DFT results

Within transition-state theory on optB88-vdW//r2SCAN+rVV10, RuO4 adsorbed on a full inhibitor layer of octylphosphonic acid (bound by OctPO3H2 + NH2* → PC8H18O3* + NH3; 4.3 per nm²) on amorphous Si3N4 surface with 4.3 NH2 nm⁻² and 4.3 NH nm⁻² (surface cell area 1.16 nm²) (remark: not checked against measurements; one patch of a glass that a learned potential made; the slab has a lower form; with estimated vibrations) is found to have an activation energy for molecular desorption from the Arrhenius equation at 250 °C of 0.37 eV, a log10 k_des (k_des in s⁻¹) for desorption of the intact molecule at 150 °C of 11.0, a log10 k_des (k_des in s⁻¹) for desorption of the intact molecule at 250 °C of 11.8 and a log10 k_des (k_des in s⁻¹) for desorption of the intact molecule at 350 °C of 12.4.

Within HSE06 on r2SCAN geometries, a Zn atom (bonded to 4 O; 3.98 Å from the defect) at an O vacancy holding two H (charge +2; as one H on metal and a hydroxyl; the missing O was bonded to 4 In; nearest metals In at 2.0 Å, In at 2.2 Å, In at 2.3 Å, In at 2.5 Å and Ga at 3.5 Å) in amorphous In-Ga-Zn oxide (In:Ga:Zn = 3:1:2) (remark: such values missed their lab check; a learned potential made the glass; includes a lasting rearrangement of the glass) is found to have a QCC C_Q for Zn-67 of -27.8 MHz.